Computed values

anatase TiO2 co-doped with 2 La on Ti and 2 F on O sites per 8 formula units, stress-free P-1 cell, most stable atomic arrangement found by r²SCAN+rVV10 (remark: not checked against measurements; the anatase cell is partly reconstructed) -> ⟨Ti–X⟩ bond length 1.906 Å, smallest nearest-neighbor distance around Ti 1.812 Å, effective CN of Ti atoms 5.3, maximum Ti displacement from the ideal position 0.54 Å, ⟨La–X⟩ bond length 2.442 Å, smallest nearest-neighbor distance around La 2.340 Å
β-silicon nitride, complex formed by N-site O and Si-site Mg (O_N–Mg_Si), lowest-energy structure taken separately for each charge by HSE06 hybrid DFT (remark: not checked against measurements) -> relaxation volume (charge state -1, electron reservoir at the VBM) 7.5 Å³, relaxation volume ΔV_rel of the -1 charge state, Fermi energy at the conduction band edge 5.3 Å³, dE_f/dε_∥ ((001) biaxial strain, tension positive, charge state -1, EF = E_VBM) -134 meV/%, rate of change of the formation energy with uniaxial-stress tensile strain along [100], q = -1, Fermi energy at the valence band edge, lowest value over orientations -83 meV/%, strain coefficient of the formation energy (tension positive) for uniaxial loading along [100] with free lateral relaxation, most positive over orientations, charge -1, Fermi level at EV 1 meV/%
reactant complex of the gas-phase reaction Ru(cyclo[CHCHCHCHN])(EtCp) + Si(NH2)4 → Ru(NHSi(NH2)3)(EtCp) + cyclo[CHCHCHCHNH], singlet; second reactant: a molecular model of an amino group; surface modeled: silicon nitride by r²SCAN-D4//ωB97X-D3(BJ) (remark: not checked against measurements) -> 298 K enthalpy referenced to the isolated reactants -25.6 kJ/mol
cubic yttria, C in an interstitial position (C_i) by DD-RSH-CAM (remark: a lower state may be missing; this method missed its lab check) -> highest stable defect charge state 4 e, lowest stable charge state -2 e
clean TiN (100) facet, reaction Ru(EtCp)2 → C14H17Ru* + H* (by C-H scission, on the surface's metal atoms; Ru(EtCp)2 = bis(ethylcyclopentadienyl)ruthenium) at a full inhibitor layer of bis(dimethylamino)dimethylsilane (bound by SiMe2(NMe2)2 → SiC4H12N* + C2H6N*; 1.1 per nm²), less one molecule per cell,, 1.78 nm² supercell by optB88-vdW//r²SCAN+rVV10 (remark: not checked against measurements) -> reaction energy with the products still adsorbed, referenced to the separated reactants -1.33 eV
a-Al2O3 (7.2 OH/nm²), reaction O-H* + MoO2Br2 → O-MoO2Br* + HBr at a full inhibitor layer of (dimethylamino)trimethylsilane (bound by SiMe3(NMe2) + H* → SiC3H9* + C2H7N; 2.7 per nm²), less one molecule per cell,, 1.11 nm² supercell by r²SCAN+rVV10 (remark: one patch of a glass that a learned potential made; the slab has a lower form) -> Bader net atomic charge of the reacting O at the saddle point -1.25 e, Bader net atomic charge of the reacting H at the saddle point 0.47 e, Bader net atomic charge of the reacting Mo at the saddle point 2.51 e, Bader net atomic charge of the reacting Br at the saddle point -0.57 e
5-atom Au cluster on Ru(0001), with a full layer of H in fcc hollows, most stable cluster geometry obtained, surface reaction not included by r²SCAN+rVV10 (remark: this method missed its lab check; rests on an intact structure that is metastable against reacting with the surface) -> cluster binding energy per atom vs. separated adatoms on the surface (positive = bound) 0.66 eV, E_detach (one atom to an isolated adatom) 0.61 eV, E_form per atom (vs. bulk metal) 0.94 eV, energy released per atom on forming the adsorbed cluster from free gas-phase atoms (positive if exothermic) 2.88 eV, splitting energy into 3-atom + 2-atom adsorbed clusters 1.49 eV
the Σ3 (110) twist grain boundary in fcc Ag by DFT (PBEsol) (remark: the same calculation in r2SCAN missed its lab check; a lower structure may exist) -> σGB (grain boundary energy) 0.561 J/m2